HSE06 on r2SCAN geometries run on a-InGaZnO4 at a low density of 5.53 g/cm³, Ga atom (neighbours O at 1.84, 1.87, 1.88 and 1.90 Å; nearest metal Zn at 3.21 Å; 4.65 Å from the defect) at an O vacancy (charge +1; the missing O was bonded to 1 In, 1 Ga and 1 Zn; nearest metals Ga at 1.9 Å, In at 2.1 Å, Zn at 2.7 Å, Zn at 2.8 Å and Zn at 3.4 Å) (remark: a learned potential made the glass; it may ionize in a larger cell; this form is never the stable one in HSE06) finished: net s spin on the atom (in its PAW sphere) = 0.004 electrons, net p spin on the atom (in its PAW sphere) = 0.003 electrons, net d spin on the atom (in its PAW sphere) = 0.001 electrons
HSE06 on r2SCAN geometries run on amorphous In-Zn oxide (In:Zn = 1:2), In atom (neighbours O at 2.07, 2.07, 2.09 and 2.14 Å; nearest metal Zn at 3.12 Å; 2.29 Å from the defect) at an O vacancy (charge +1; the missing O was bonded to 2 In and 1 Zn; nearest metals Zn at 1.7 Å, In at 1.8 Å, In at 2.3 Å, In at 3.3 Å and Zn at 3.6 Å) (remark: a learned potential made the glass; this form is never the stable one in HSE06) finished: net s spin on the atom (in its PAW sphere) = 0.002 electrons, net p spin on the atom (in its PAW sphere) = 0.001 electrons, net d spin on the atom (in its PAW sphere) = 0.002 electrons